Within DD-PBE0 on HSE06 geometries, Co on Al's site in α-Al2O3 [R-3c] (charge -1, spin 3/2, about C3 symmetry, nucleus: Al with 6 O at 1.86 to 1.98 Å, 3.44 Å from the atom with the most spin, mean of 3 alike) (remark: the isotropic part lacks core polarization) is found to have a ²⁷Al isotropic hyperfine coupling constant of 0.68 MHz and a ²⁷Al anisotropic hyperfine constant b (A∥ = a + 2b) of 0.52 MHz. Within r²SCAN+rVV10//rev-vdW-DF2, CH3CH2O adsorbed on Rh(111) precovered with 3.0 CH2CHCH2 per nm² (1.01 nm² cell) (remark: the same calculation in rev-vdW-DF2 missed its lab check on clean surfaces; the slab's lower magnetic state isn't used) is found to have an energy of formation from CH4(g), H2O(g) and H2(g) of 1.38 eV and an E_ads − E_ads(clean surface), positive if weaker of 0.19 eV. The band of the Si-H stretch of SiH bonded to three Si (the higher in wavenumber of 2 such; 3 modes per cell) at the reacting site after the step GaCl3(g) → GaCl2* + Cl* (at two bonded surface atoms (bare Si and bare Si)) on Si(110) slab with H atoms on the remaining surface sites (1.3 nm² supercell) was studied in DFT (PBEsol) (remark: not checked against measurements; the product may have lower forms; rough, from few k-points), where its IR intensity per cell summed over both in-plane directions equals 110 km/mol. A surface Mo atom (bonded to H and 10 Mo, and to C of the adsorbate; level with the adsorbate-free surface's top heavy atom) beside intact adsorbed HCHO on bare (110)-oriented molybdenum surface (coverage 0.89 × 10¹⁴ cm⁻²) was studied in r²SCAN on r²SCAN+rVV10 geometries, where its Bader charge on Mo in the ground state equals 0.14 e and its final-state Bader charge of Mo, including the core-hole charge equals -0.30 e. A Ga atom (bonded to 4 O; 3.83 Å from the defect) at an O vacancy with one H 3.8 Å away (charge -1; as H on metal; the missing O was bonded to 2 Ga and 1 Zn; the metals nearest to the vacant site are Zn at 1.7 Å, Ga at 1.8 Å, Zn at 2.1 Å, Zn at 2.4 Å and Zn at 2.8 Å) in amorphous Ga-Zn-O with Ga:Zn = 1:2 was studied in r2SCAN meta-GGA (remark: not checked against measurements; a learned potential made the glass; metals trap two of the electrons, and in HSE06 such forms are almost never as stable as charge +1; without the cell's charged background, about 0.2 eV higher per unit of positive charge; with the core hole its sign may differ), where its Ga 1s binding energy shift without final-state effects, relative to the Ga average in the defect-free film equals -0.30 eV and its ΔEB(Ga 1s, initial state) with respect to the same site in the defect-free cell equals -0.05 eV. Within TASK, a Si monovacancy near the interface between Si2N2O and Si(001) (site with 4 bonded Si neighbours, 3.5 Å into Si from interface 2) (remark: one site in one model; a nearby site is lower; a lower state of another sort isn't counted; includes a wider rearrangement of the stack; the carrier is trapped on other atoms nearby; not converged with the cell's size; the same calculation in HSE06 missed its lab check) is found to have an ε(0/-1) − E_VBM, Si of 0.64 eV. Within r²SCAN ΔSCF on r²SCAN+rVV10 geometries, a Cl atom (bonded to 2 Zr of the surface) of the adsorbed product of the step TiCl3* → TiCl2* + Cl* (earlier: TiCl4 dissociates at its bond to Cl) on clean (-111)-oriented monoclinic ZrO2 surface (coverage 0.75 × 10¹⁴ cm⁻²) (remark: its lab check passed, but had no case like this; the product may have lower forms) is found to have a BE(Cl 2p3/2) relative to E_vac of the surface prior to adsorption (single-line experimental calibration) of 203.18 eV. the reaction Ru(acac)2(CO)2* → Ru(acac)(CO)2* + acac* on Ru(10-15) precovered with 1.2 acac per nm² (1.69 nm² cell, acac: acetylacetonate) was studied in harmonic transition-state theory on RPBE//rev-vdW-DF2 (remark: DFT didn't follow the whole path; may be too fast, as any rise to the separated fragments isn't counted), where its log₁₀ of the reaction probability per gas-surface collision at 300 °C, without blocking by the layer equals -23.7. a shorted capacitor of polar (Pca21) Hf0.5Zr0.5O2 (001) between Ti-ended TiN(111) electrodes (8 cation planes thick, ordered alloy, rock-salt TiN strained to fit the film, abrupt single-domain model, polarization counted from cubic fluorite, with 1/2 O removed for each outermost cation at its top interface, polarized toward the top interface) was studied in PBEsol with a finer k-mesh on r²SCAN+rVV10 geometries (remark: the same calculation in HSE06 missed its lab check; the film became distorted at an interface), where its n-type SBH (polarization away from the interface) equals 0.83 eV and its conduction-band offset from the electrode Fermi level (P toward the interface) equals 0.35 eV. An In atom (bonded to 6 O; 3.86 Å from the defect) at an O vacancy holding two H (charge 0; as two H on metals; the missing O was bonded to 3 Ga; nearest metals Ga at 1.9 Å, Ga at 2.3 Å, Ga at 2.7 Å, Ga at 3.0 Å and Ga at 3.3 Å) in amorphous In-Ga oxide (In:Ga = 1:2) was studied in HSE06 on r²SCAN geometries (remark: such values missed their lab check, which had only other elements; a learned potential made the glass; includes a lasting rearrangement of the glass), where its nuclear quadrupole interaction constant C_Q(¹¹⁵In) equals 215 MHz. An O atom (bonded to 1 In and 2 Ga; 3.14 Å from the defect) at interstitial H (charge -1; as H on metal; nearest metals In at 1.9 Å, In at 2.0 Å, Ga at 3.0 Å, Ga at 3.2 Å and In at 3.4 Å) in amorphous InGaZnO_x (In/Ga/Zn molar ratio 2/3/1) was studied in LAK on r²SCAN geometries (remark: such values missed their lab check; a learned potential made the glass; the structure isn't a minimum in HSE06; usually not the lowest form at this charge), where its oxygen-17 quadrupolar coupling C_Q equals 5.06 MHz. Within ωB97M-V//ωB97X-D3(BJ), the gas-phase reaction HNiPr2⁺ → NiPr2⁺ (rearranged) + H (parent molecule: diisopropylamine) (remark: not checked against measurements) is found to have a dissociation energy at 0 K of 0.82 eV.